Simulation summary

| Compound | Symmetry | Method | Result |
|---|---|---|---|
| MgSb2 | Pna21 | r²SCAN+D3(BJ)-ATM | calculated band gap 1.20 eV |
| tetragonal AgMgAs | P4/nmm | HSE06 | density of states within about 0.2 eV of the Fermi level 0.030 states/eV per atom; shear modulus (Hill average) 30.93 GPa; Young's modulus (Hill average) 81.38 GPa; elastic constant C11 122.3 GPa; elastic constant C12 34.26 GPa; elastic constant C13 59.05 GPa |